Calculations on HfZrNbN₃ in P-3m1 with PBEsol (remark: doubtful: it includes the strain energy of another functional's geometry) yield an E_form of -1.8 eV/atom.

With PBEsol, we obtain for bismuth in Pmma (Pmma before structural optimization) an average Fermi velocity of 15.12 10⁵ m/s.

Calculations on B1 cadmium telluride with PBEsol yield a ρ of 7.352 g/cm^3, an average nearest-neighbour interatomic distance of 3.004 Å, a unit cell dimension a of 6.008 Å and a ⟨dNN⟩ (Cd site, 6-fold coordination) of 3.004 Å. As measured, CdTe (F-43m) has a density of 5.854 g/cm³ (given as specific gravity).

Calculations on AuMnC₂O₆ in R-3 (20 GPa) with MACE-MPA-0 (machine-learned potential) yield a volume per atom of 10 Å3/atom.

Calculations on Ge₂HfZrO₆ in P4mm with rSCAN yield a calculated minimum direct band gap of 2.164 eV.

Calculations on ZrSiC2 in P3m1 (at 3 GPa) with PBEsol yield a (V − V0)/V0 of -1.726 %.

With HSE06@PBE, we obtain for strontium hafnate in Pm-3m (20 GPa) a calculated E_gap of 5.7 eV. In experiments on SrHfO3 (cubic perovskite, Pm-3m) at ambient pressure, the band gap is 6.1 eV.

Calculations on AuNaTe₄ in P2/c with r2SCAN yield a calculated E_gap of 0.6 eV.